Computed values

crystal; symmetry; case; method; remark; result
amorphous indium zinc oxide with an atomic In:Zn ratio of 1:5; -; "O atom (neighbours Zn at 1.91 Å (which has 3 O), Zn at 1.98 Å (4 O), Zn at 2.05 Å (4 O), In at 2.27 Å (5 O); 1.65 Å from the defect) at an O vacancy (charge +2; the missing O was bonded to 4 Zn; nearest metals Zn at 1.9 Å, Zn at 2.2 Å, Zn at 2.5 Å, Zn at 2.5 Å and Zn at 3.3 Å)"; r2SCAN ΔSCF; "not checked against measurements; a learned potential made the glass; without the cell's charged background, about 0.2 eV higher per unit of positive charge"; ΔEB(O 1s) with respect to the pristine-film O average 0.81 eV
gas-phase dissociative electron attachment e⁻ + SeMe(tBu) → Se(tBu) + CH3⁻; -; -; CCSD(T)//ωB97X-D3(BJ); not checked against measurements; thermochemical onset at 0 K 2.60 eV
hydrolysis of the Si–Ge bond in the SiGe cluster model SiF3-Ge(GeH3)3 by H2O in aqueous solution; -; 3 further explicit waters, in pure water, associative path; PBE0-D3(BJ)/SMD//B3LYP-D4; "this method missed its lab check; the change with temperature is unreliable; ωB97M-V's barriers for Ge and SiGe are far above those from measured etch rates"; "log10 of the reaction rate per bond in 1/s from the Eyring equation for pure water at 80 °C 1.0; log10 of the reaction rate per bond in 1/s from the Eyring equation for pure water at 160 °C 1.6"
the reaction Ti(CH3)Cl3* → Ti(CH2)Cl3* + H* on Al-terminated γ-TiAl(110) precovered with 6.6 C2H5 per nm²; -; 1.37 nm² cell; rev-vdW-DF2; "this method missed its lab check on clean surfaces' barriers; the surface itself rearranges; the layer rearranges into a higher form than its reference, and a lower one may exist; may include a further rebuilding of the surface"; ETS − E(gas-phase reactant) 2.28 eV
beta-ZrF4 (100); -; ligand transfer F* + TiBr4 → Br* + TiFBr3, which hands Br to a top Zr atom (originally bonded to 6 F), 1.54 nm² cell; r2SCAN+rVV10; -; d_Br-Zr (new bond, product) 2.47 Å
gaseous tBuOH; -; name: tert-butanol; binary-encounter-Bethe (BEB) theory on G0W0 levels//ωB97X-D3(BJ); not checked against measurements; "total ionisation cross section σ_ion for 100 eV electrons 13.2 Å²; total ionisation cross section σ_ion for 200 eV electrons 10.6 Å²; total ionisation cross section σ_ion for 500 eV electrons 6.29 Å²; total ionisation cross section σ_ion for 1000 eV electrons 3.83 Å²"
heavily doped GaAs (F-43m) with 1.56% substitution of Ga by Pb ([Pb] = 3.4×10²⁰ cm⁻³); -; periodic array of neutral dopants, at the undoped r2SCAN lattice, no spin-orbit coupling; LAK on r2SCAN geometries; "not checked against measurements; its carriers are neither clearly free nor bound"; "total magnetization per dopant atom 0.91 Bohr magnetons; local spin moment m_Pb 0.13 Bohr magnetons; magnetic moment on the nearest neighbors of Pb 0.36 Bohr magnetons"
OH-terminated amorphous InGaZnO4 (6.9 OH nm⁻²); -; "band of the antisymmetric Zr-O stretch of OH bonded to In and Zr (mixed with the bend of OH bonded to In and Zr; one mode per cell) at the reacting site after the step O-ZrCl3* + H2O → O-ZrCl2(OH)* + HCl (earlier: ZrCl4 binds at O-H and loses Cl as HCl), 1.2 nm² cell"; DFT-PBEsol; "such values missed their lab check in r2SCAN+rVV10; one small patch, and a learned potential made the glass; other bonds also changed, which the equation doesn't show; the product may have lower forms"; harm. freq. 429 cm^-1
a-InGaZnO (In:Ga:Zn = 1:1:4); -; "In atom (bonded to 5 O; 3.91 Å from the defect) at interstitial H (charge +1; as a hydroxyl; nearest metals Zn at 2.4 Å, Zn at 2.4 Å, Zn at 2.4 Å, Zn at 2.6 Å and In at 2.7 Å)"; DFT-r2SCAN; "such values missed their lab check, which had only other elements; a learned potential made the glass; includes a lasting rearrangement of the glass"; "quadrupole coupling constant C_Q of ¹¹⁵In -182 MHz; EFG asymmetry parameter η 0.13"
the reaction AlCpCl2* → AlCpCl* + Cl* on Al/Cu-terminated η2-CuAl(001) (axes b < c < a); -; -; r2SCAN+rVV10//rev-vdW-DF2; "the same calculation in rev-vdW-DF2 missed its lab check; the top lies below the separated reactants or products"; "forward barrier Ea,fwd, referenced to the adsorbed reactant 0.33 eV; ETS − E(gas-phase reactant) -1.94 eV"
the gas-phase ion-pair formation e⁻ + SnH2(NMe2) → SnH2⁻ + NMe2⁺ (rearranged) + e⁻; -; -; B2GP-PLYP-D3(BJ)//ωB97X-D3(BJ); not checked against measurements; thermochemical onset at 0 K 6.25 eV
loss of one Cl atom from adsorbed RhCl3 to the Rh(111) surface, leaving RhCl2* and Cl*, at a silicon precoverage of 9.9 atoms per nm²; -; 1.01 nm² cell; harmonic transition-state theory on r2SCAN+rVV10//rev-vdW-DF2; "the same calculation in rev-vdW-DF2 missed its lab check on clean surfaces' barriers; the slab's lower magnetic state isn't used; may be too fast, as any rise to the separated fragments isn't counted"; log₁₀ of the surface reaction probability per collision from the gas phase at 300 °C 0.0
a-InGaZnO (In:Ga:Zn = 1:2:1); -; "O atom (bonded to 2 Ga and 1 Zn; 3.39 Å from the defect) at an O vacancy (charge +2; the missing O was bonded to 1 In, 1 Ga and 2 Zn; nearest metals Ga at 2.5 Å, In at 2.6 Å, Zn at 2.6 Å, Zn at 3.4 Å and Ga at 3.5 Å)"; HSE06 on r2SCAN geometries; "such values missed their lab check; a learned potential made the glass"; ¹⁷O quadrupole coupling constant (C_Q) 6.12 MHz
halite-type ZnO with calcium replacing 41.7% of the host cations; -; stress-free, one quasi-random Zn28Ca20O48 cell; HSE06 on r2SCAN+rVV10 geometries; the same calculation in r2SCAN+rVV10 missed its lab check; energy relative to the wurtzite phase 54.8 meV per formula unit
rutile GeO2 (P42/mnm) with Mo on 6.25% of the Ge sites (2.2×10²¹ cm⁻³); -; periodic array of neutral dopants, at the undoped r2SCAN lattice, no spin-orbit coupling; LAK on r2SCAN geometries; not checked against measurements; "calculated mean energy of the third-lowest majority-spin Mo d level in the gap (above the valence band edge) 2.87 eV; calculated bottom of the third-lowest majority-spin Mo d level in the gap (above the valence band edge) 2.83 eV; calculated top of the third-lowest majority-spin Mo d level in the gap (above the valence band edge) 2.90 eV; filling of the third-lowest majority-spin Mo d level in the gap 0.0 %; share on Mo of the third-lowest majority-spin Mo d level in the gap 77 %"
uncovered (110) face of tungsten; -; band of the symmetric W-C stretch of C bonded to O and three W (one mode per cell) at the reacting site after the step Mo(CO)6 → Mo(CO)5* + CO*, 1.1 nm² cell; DFT-PBEsol; the product may have lower forms; average length of the stretching bonds 2.087 Å
AlN; -; Sb_N, net spin 2 μB at charge +2 and 1 μB at charge +1; DFT-r2SCAN; "the spin is unsure; this method missed its lab check"; "E(+1/+2) - E_VBM 0.94 eV; E_CBM - E(+1/+2) 3.97 eV"
a-InGaZnO (In:Ga:Zn = 2:3:1); -; "Ga atom (bonded to 4 O; 3.52 Å from the defect) at an O vacancy (charge +2; the missing O was bonded to 1 In and 2 Ga; nearest metals In at 2.0 Å, Ga at 2.3 Å, Ga at 2.5 Å, Ga at 3.5 Å and Ga at 3.7 Å)"; DFT-r2SCAN; "not checked against measurements; a learned potential made the glass; includes a lasting rearrangement of the glass; without the cell's charged background, about 0.2 eV higher per unit of positive charge; with the core hole its sign may differ"; "initial-state ΔBE(Ga 1s) vs. the Ga mean in the defect-free film -0.22 eV; Ga 1s BE shift (initial state only, same atom, defective minus pristine) -0.33 eV"
Ca-doped layered hexagonal ZnO (25% of cation sites, layers held flat); -; clamped to the wurtzite phase's (0001) plane at +1% biaxial strain, one quasi-random Zn36Ca12O48 cell; DFT-PBEsol; not checked against measurements; total energy difference with respect to the wurtzite-phase film 130.9 meV per formula unit
antipolar Pbca Hf0.5Zr0.5O2 (201) slab in vacuum (8 cation layers); -; indexed on a 10.0 × 5.2 × 5.1 Å cell, Hf and Zr in alternate planes, with 6 H2O taken up on each face per 75 Å² cell; r2SCAN+rVV10; "the same calculation in HSE06 missed its lab check; some molecules are loosely bound and turn easily; sensitive to the arrangement of H; the k-mesh can miss a band edge"; "ionisation energy from the bulk band edge (face with the higher vacuum level) 7.00 eV; depth of the bulk valence band maximum below the lower of the two surface vacuum levels 6.77 eV"
Re–Ir pair (neutral atoms, isolated); -; lowest electronic state found, spin-unrestricted; scalar-relativistic Hartree-Fock; unlike r2SCAN's; "number of excess majority-spin electrons at a distance of 0.5 Å 0.00; number of excess majority-spin electrons at a distance of 0.9 Å 6; number of excess majority-spin electrons at a distance of 1 Å 6; number of excess majority-spin electrons at a distance of 1.1 Å 6; number of excess majority-spin electrons at a distance of 1.2 Å 6; number of excess majority-spin electrons at a distance of 1.3 Å 4"
amorphous SiO2 with 4.1 F per nm²; -; etch step (*O)2SiF2 + CF3(g) → (*O)SiF2(CF3) + *O• (CF3• breaking the Si-O back bond, from the Si side), at a site with one Si that starts bonded to F at 1.56, F at 1.58, O at 1.60 and O at 1.61 Å, whose 1.61 Å bond breaks, 1.45 nm² cell; rev-vdW-DF2//r2SCAN+rVV10; "not checked against measurements; one patch of a glass that a learned potential made; one site of one small amorphous model; the surface is metastable, as it has a lower form"; adsorption energy E_ads before reaction (negative = exothermic) -0.25 eV
Mo3Al; Pm-3n; vacancy-mediated migration of osmium, on Mo's site, paired with a vacancy of Mo; DFT-r2SCAN; not checked against measurements; Eb(solute–vacancy), with Eb > 0 for attraction 0.36 eV
cleavage of SiH2Cl2* into SiH2Cl* and Cl* on NiSi(111) with Ni/Si termination and 6.9 preadsorbed Cl per nm²; -; 1.16 nm² cell; RPBE//rev-vdW-DF2; the layer rearranges into a higher form than its reference, and a lower one may exist; Ea,rev (from separately adsorbed products) 1.29 eV